Simulation summary

Q: What does ωB97M-V/SMD//B3LYP-D4 with no outer waters give for the triply charged cation [Ga(C₃H₄N₂)₂(H₂O)₄]³⁺ in water (octahedral, singlet, ligand bound by 2 ring N, protonated at ring N ×2; ligand, in any protonation state: imidazole)?
A: The IAO net charge q(Ga) is 1.31 e, the mean intrinsic atomic orbital charge per imidazole ligand is 0.37 e, the average net charge per water ligand from IAO population analysis is 0.24 e and the most positive H atomic charge (IAO) is 0.451 e.

Q: What does ωB97M-V/SMD//B3LYP-D4 with no outer waters give for aqueous [Ga(CH3N5)(OH)(H2O)4]²⁺ (octahedral, singlet, ligand bound by 1 ring N, protonated at ring N; ligand, in any protonation state: 5-aminotetrazolate)?
A: The IAO net charge q(Ga) is 1.33 e, the intrinsic atomic orbital charge on the 5-aminotetrazolate ligand is 0.31 e, the average net charge per water ligand from IAO population analysis is 0.22 e, the OH ligand charge (IAO) is -0.52 e and the most positive H atomic charge (IAO) is 0.449 e.

Q: What does ωB97M-V/SMD//B3LYP-D4 with no outer waters give for aqueous [GaCl(H2O)5]²⁺ (octahedral, singlet)?
A: The IAO net charge q(Ga) is 1.24 e, the IAO charge on the Cl ligand is -0.45 e, the average net charge per water ligand from IAO population analysis is 0.24 e and the most positive H atomic charge (IAO) is 0.455 e.

Q: What does ωB97M-V/SMD//B3LYP-D4 with no outer waters give for [Ga(OH)(H₂O)₅]2+ in water (geometry: octahedral, multiplicity: 1)?
A: The IAO net charge q(Ga) is 1.39 e, the average net charge per water ligand from IAO population analysis is 0.23 e, the OH ligand charge (IAO) is -0.55 e and the most positive H atomic charge (IAO) is 0.453 e.